| compound | symmetry | theory | remark | result |
|---|---|---|---|---|
| Al5 As1 Ga3 N7 | R3m, rhombohedral | hybrid DFT (HSE06) | - | theoretical band gap Eg 0.00 eV |
| Hf5 N8 Sn1 | F-43m, cubic | DFT (PBEsol) | doubtful: two programs disagree under PBEsol | static dielectric constant 53.1 |
| Bi1 Cu2 Nd1 O2 Se2 | P4mm, tetragonal | hybrid DFT (HSE06) | - | magnetic moment per atom 0.38 μB per atom |
| Ru5InAl4 | P4/mmm | DFT (r2SCAN) | - | average DOS within approximately ±0.2 eV of the Fermi level 0.830 states/eV per atom |